First-principles data

* initially bare Mo(110), then modified (added H: 28.6 per nm²), recoil ejection of MoH2 from the surface, kick along the outward normal to the group MoH2 as a whole, which has 6 Mo-Mo and 5 Mo-H bonds to the surface and whose Mo lies 1.59 Å below the highest atom, 0.84 nm² cell at 0 K: PBEsol on r2SCAN geometries (remark: the same calculation in r2SCAN missed its lab check on differences between elements' cohesive energies) frozen-fragment dissociation energy for loss of neutral MoH2 8.44 eV